Simulation summary

According to r²SCAN, HfScSb [P63/mmc] (no spin) has an elastic shear modulus of 36.6 GPa and a Young's modulus of 97.6 GPa.
At the r2SCAN+rVV10 level, ZnGaAsTe [P-3m1] shows an elastic shear modulus of 12 GPa and a Young's modulus of 32 GPa.
According to r2SCAN+rVV10, Th2CF [R-3m] has an elastic shear modulus of 68 GPa and a Young's modulus of 173 GPa.
According to r²SCAN, ReW2Si6 [Fmmm] has an elastic shear modulus of 180 GPa and a Young's modulus of 430 GPa.